{"formula": "C₄H₄BrKN₂O₃", "sg": "P2₁/c, no. 14", "xc": "r2SCAN+rVV10", "distance to the next valence band [eV]": 0.00}
{"formula": "CaGa₃Ge", "sg": "Cm, no. 8", "xc": "r2SCAN", "electrons per atom (filled shells, Ge 4p)": 3.0, "band centre from the Fermi level (filled shells, Ge 4p) [eV]": -3.33}
{"formula": "Ca₄SnBiH", "sg": "Cmcm, no. 63", "xc": "r2SCAN+rVV10", "energy above hull [meV/atom]": 17, "cohesive energy [eV/atom]": 3.33, "density [g/cm³]": 4.26, "formation energy with spin-orbit coupling [eV/atom]": -0.858}
{"formula": "Hf₃FePd₁₂", "sg": "P4/mmm, no. 123", "xc": "r2SCAN", "sizes of spin moments (with spin-orbit coupling, Fe) [μB]": 3.67}